First-principles data

cadmium germanium nitride (CdGeN₂) (R3̄m, No. 166) by r2SCAN meta-GGA => density 5.392 g/cm³, mean distance to the nearest neighbour 1.869 Å, lattice constant a 3.660 Å, lattice constant c 16.97 Å, mean distance from the Ge site to its 2 nearest neighbours 1.692 Å